{"compound": "Fe2Co3Pt", "space_group": "Cmmm", "method": "DFT (PBEsol)", "E_form [eV per atom]": 0.00}
{"compound": "GaSi3", "space_group": "Fm-3m", "method": "DFT (r2SCAN)", "E_form [eV per atom]": 0.65}
{"compound": "NaNbS₃", "space_group": "R3c, No. 161", "method": "DFT (r2SCAN)", "E_form [eV per atom]": -1.11}
{"compound": "B₂Cl₈Mg", "space_group": "P3̄m1, No. 164", "method": "DFT (r2SCAN)", "remark": "doubtful: it includes the strain energy of another functional's geometry", "E_form [eV per atom]": -1.19}